Calculated properties

Calculations on VRh2 in I4/mmm, no. 139 with DFT-PBEsol yield a Debye temperature from elastic constants of 443.7 K.
With DFT-r2SCAN, we obtain for KLaSSe in R3m, no. 160 a Debye temperature from elastic constants of 255.9 K.
Calculations on ScInO3 in R-3 with DFT-PBEsol yield a Debye temperature from elastic constants of 484.9 K.
Calculations on V2Nb7 in C2/m (at 2 GPa) with DFT-PBEsol yield a Debye temperature from elastic constants of 252.7 K.
With DFT-PBEsol, we obtain for ordered Cd0.8Zn0.2S in I-4m2, no. 119 a Debye temperature from elastic constants of 238.4 K.
Calculations on CsAg2TlSe2 in P-3m1 with GAM yield a Debye temperature from elastic constants of 142.9 K.
Calculations on Ti10PdPt in C2/m, no. 12 with DFT-r2SCAN yield a Debye temperature from elastic constants of 335.7 K.
With DFT-PBEsol, we obtain for ScIrCoGe in F-43m, no. 216 (keeping the ScIrCoSn lattice) a Debye temperature from elastic constants of 253.9 K.
Calculations on Mo3Ru4Co in Cmm2, no. 35 with DFT-PBEsol yield a Debye temperature from elastic constants of 468.7 K.
With DFT-PBEsol, we obtain for Nb2Ga in I4/mmm, no. 139 a Debye temperature from elastic constants of 375.6 K.
Calculations on CaZnSi in P-6m2 with DFT (LDA) yield a Debye temperature from elastic constants of 413.4 K.
With DFT-PBEsol, we obtain for MnCoFe2Ni2 in P2/m, no. 10 a Debye temperature from elastic constants of 551.1 K.
Calculations on Pd2CdAuZn in Cmcm, no. 63 with DFT-PBEsol yield a Debye temperature from elastic constants of 262.2 K.
Calculations on Au4Ag2In3 in C2/m, no. 12 with DFT-PBEsol yield a Debye temperature from elastic constants of 157.0 K.
Calculations on ordered TaGa0.75Al0.25 in Pmm2, no. 25 with DFT-PBEsol yield a Debye temperature from elastic constants of 333.5 K.
With DFT-HSE06, we obtain for PtAg3 in I4/mmm, no. 139 a Debye temperature from elastic constants of 225.7 K.
Calculations on CaSrPBr in R3m, no. 160 with DFT-r2SCAN yield a Debye temperature from elastic constants of 271.1 K.
Calculations on TiRu6Si5 in Cmmm, no. 65 with DFT-PBEsol yield a Debye temperature from elastic constants of 523.1 K.
With DFT-r2SCAN, we obtain for ordered Ga0.5In0.5As0.75Sb0.25 in P3m1, no. 156 a Debye temperature from elastic constants of 268.4 K.
Calculations on CaCu2Al in R-3m, no. 166 with DFT-r2SCAN yield a Debye temperature from elastic constants of 355.1 K.
With DFT-PBEsol, we obtain for Cd2HgZnSeTe3 in Pmm2 a Debye temperature from elastic constants of 169.7 K.
Calculations on ordered Cs0.5K0.5GeSb in P3m1, no. 156 with DFT-PBEsol yield a Debye temperature from elastic constants of 194.1 K.
With DFT-PBEsol, we obtain for La6Zn4CdSi in Cmmm, no. 65 a Debye temperature from elastic constants of 213.0 K.
Calculations on TaV2Ni6Zn3 in Cmmm, no. 65 with DFT-PBEsol yield a Debye temperature from elastic constants of 437.7 K.
With DFT-PBEsol, we obtain for Li3AgSc4Se8 in P-3m1 a Debye temperature from elastic constants of 314.2 K.
With DFT-r2SCAN, we obtain for Hf3Nb3Ir2 in Pmm2, no. 25 a Debye temperature from elastic constants of 290.6 K.
With DFT-PBEsol, we obtain for Cu3PtZn in C2/c, no. 15 a Debye temperature from elastic constants of 287.7 K.
With DFT-PBEsol, we obtain for W3SiC in Cmcm a Debye temperature from elastic constants of 350.4 K.
With DFT-PBEsol, we obtain for Ni3Au in Pm-3m, no. 221 a Debye temperature from elastic constants of 363.1 K.
With DFT-PBEsol, we obtain for YbSbO4 in I41/amd, no. 141 a Debye temperature from elastic constants of 362.4 K.
With DFT-HSE06, we obtain for RuIn2 in P4/mmm, no. 123 a Debye temperature from elastic constants of 323.5 K.
Calculations on ordered Si0.5Ge0.5 in P-6m2, no. 187 with WC yield a Debye temperature from elastic constants of 438.6 K.